Q: What does r2SCAN ΔSCF on r2SCAN+rVV10 geometries give for a surface Cu atom (bonded to 8 Cu, and to O of the adsorbate; 0.1 Å above the adsorbate-free surface's top heavy atom; one of 4 alike) beside intact adsorbed O3 on bare Cu(100) (coverage 0.99 per nm²) (remark: at best metastable, as a reacted form is lower)?
A: The core-level Cu 2p3/2 binding energy (from the Fermi level, calibrated to one measured line) is 932.30 eV, the core-level Cu 2p3/2 binding-energy shift (relative to the substrate's own line) is -0.51 eV, the initial-state part of the Cu 2p3/2 shift (relative to the substrate's own line) is -0.52 eV and the final-state (screening) part of the Cu 2p3/2 shift (relative to the substrate's own line) is 0.01 eV.